Calculated properties

In3S2 [R-3m]; rev-vdW-DF2; E_f -0.5 eV/atom
TaNbWMo [P4mm]; r2SCAN meta-GGA; E_f -0.1 eV/atom